Calculated properties

compound & space group & theory & result \\
\hline
NbCu2Al & P4/mmm, No. 123 & PET-OMat-S (machine-learned potential) & c44 114.3 GPa; Poisson's ratio νH in the Hill approximation 0.309; vL (polycrystal) 5.652 km/s; isotropic aggregate VS 2.970 km/s; elastic Debye temperature θD 409.6 K \\
ordered Ta2V3Ge0.5Si0.5 & P-3m1, No. 164 & PET-OMAD-S (machine-learned potential) & c44 81.77 GPa; Poisson's ratio νH in the Hill approximation 0.319; vL (polycrystal) 5.194 km/s; isotropic aggregate VS 2.677 km/s; elastic Debye temperature θD 366.6 K \\
Al6BAs7 & R3m, No. 160 & PET-OMat-S (machine-learned potential) & c44 36.83 GPa; Poisson's ratio νH in the Hill approximation 0.259; empirically estimated Vickers hardness 6.196 GPa; vL (polycrystal) 5.821 km/s; isotropic aggregate VS 3.322 km/s; elastic Debye temperature θD 390.8 K \\
ZrCuGe & I4/mmm, No. 139 & PET-OMat-S (machine-learned potential) & c44 59.31 GPa; Poisson's ratio νH in the Hill approximation 0.263; vL (polycrystal) 5.395 km/s; isotropic aggregate VS 3.059 km/s; elastic Debye temperature θD 397.1 K \\
FrK2Ag3Sb2 & R-3m, No. 166 & PET-MAD-S 1.6 (machine-learned potential) & c44 14.62 GPa; Poisson's ratio νH in the Hill approximation 0.280; vL (polycrystal) 2.524 km/s; isotropic aggregate VS 1.394 km/s; elastic Debye temperature θD 143.1 K \\
ordered Ba0.5Sr0.5CuSeF & P4mm, No. 99 & SevenNet-l3i5 (machine-learned potential) & c44 14.36 GPa; Poisson's ratio νH in the Hill approximation 0.354; vL (polycrystal) 3.816 km/s; isotropic aggregate VS 1.812 km/s; elastic Debye temperature θD 224.3 K \\
IrNiSi & P4/nmm & PET-OMat-S (machine-learned potential) & c44 86.65 GPa; Poisson's ratio νH in the Hill approximation 0.348; vL (polycrystal) 5.092 km/s; isotropic aggregate VS 2.456 km/s; elastic Debye temperature θD 353.3 K \\
Fr2PdF6 & Fm-3m, No. 225 & GGA-PBEsol & c44 6.76 GPa; Poisson's ratio νH in the Hill approximation 0.330; vL (polycrystal) 2.118 km/s; isotropic aggregate VS 1.068 km/s; elastic Debye temperature θD 129.1 K \\
copper aluminum oxide & R3m, No. 160 & MACE-MPA-0 (machine-learned potential) & c44 22.62 GPa; Poisson's ratio νH in the Hill approximation 0.367; vL (polycrystal) 5.914 km/s; isotropic aggregate VS 2.715 km/s; elastic Debye temperature θD 402.7 K \\
CsKInBi & R3m, No. 160 & PET-OMAD-S (machine-learned potential) & c44 9.75 GPa; Poisson's ratio νH in the Hill approximation 0.288; vL (polycrystal) 1.724 km/s; isotropic aggregate VS 0.940 km/s; elastic Debye temperature θD 89.57 K \\
AuSbO2 & R-3m, No. 166 & MACE-MPA-0 (machine-learned potential) & c44 10.59 GPa; Poisson's ratio νH in the Hill approximation 0.403; vL (polycrystal) 3.368 km/s; isotropic aggregate VS 1.357 km/s; elastic Debye temperature θD 175.7 K \\
CoNi4Ru2Ge4 & P3m1 & PET-OMat-S (machine-learned potential) & c44 32.59 GPa; Poisson's ratio νH in the Hill approximation 0.395; vL (polycrystal) 5.055 km/s; isotropic aggregate VS 2.110 km/s; elastic Debye temperature θD 300.9 K \\
PbZnTe2 & R3m, No. 160 & PET-OMat-S+D3(BJ) (machine-learned potential) & c44 6.27 GPa; Poisson's ratio νH in the Hill approximation 0.313 \\
MnZrO3 & R3c, No. 161 & PET-OMat-S (machine-learned potential) & c44 66.69 GPa; Poisson's ratio νH in the Hill approximation 0.322; vL (polycrystal) 6.915 km/s; isotropic aggregate VS 3.544 km/s; elastic Debye temperature θD 508.7 K \\
Mo4Pt5Pd & P4/mmm, No. 123 & PET-MAD-S 1.6 (machine-learned potential) & c44 123.0 GPa; Poisson's ratio νH in the Hill approximation 0.293; vL (polycrystal) 4.938 km/s; isotropic aggregate VS 2.671 km/s; elastic Debye temperature θD 359.0 K \\
Mg2Pb3S3Se2 & R-3m & PET-OMat-S (machine-learned potential) & c44 38.51 GPa; Poisson's ratio νH in the Hill approximation 0.268; vL (polycrystal) 3.908 km/s; isotropic aggregate VS 2.200 km/s; elastic Debye temperature θD 251.2 K \\